DFT (PBEsol) predicts that FeB-type hafnium monosilicide(001) (15.6 Å film) has an avg. NN distance r_NN of 2.555 Å, a separation of the film's two opposite outermost atomic planes of 14.66 Å and a minimum interatomic distance of 2.413 Å.
DFT (PBE) gives the (001) face of RhGe (rhodium monogermanide) (space group #62) (9.7 Å film) an avg. NN distance r_NN of 2.468 Å, a separation of the film's two opposite outermost atomic planes of 8.492 Å and a minimum interatomic distance of 2.457 Å.
DFT (PBEsol) predicts that the (11-20) surface of LuHf2Zr (space group P-6m2) (8.1 Å film) has an avg. NN distance r_NN of 3.028 Å, a separation of the film's two opposite outermost atomic planes of 6.805 Å and a minimum interatomic distance of 2.949 Å.
DFT (PBEsol) gives C2PbSi(11-20) (space group #160) (5.1 Å film) an avg. NN distance r_NN of 1.860 Å, a separation of the film's two opposite outermost atomic planes of 3.959 Å and a minimum interatomic distance of 1.475 Å.